Computed values

rhombohedral Cd5Se2Te3 (R3m) | GGA-PBE | length of lattice vector a 4.566 Å | lattice constant c 55.85 Å | mass per unit volume 5.447 g/cc | mean nearest-neighbour distance 2.757 Å | minimum first-shell distance around Se 2.684 Å | maximum first-shell Se–neighbour separation r_max 2.750 Å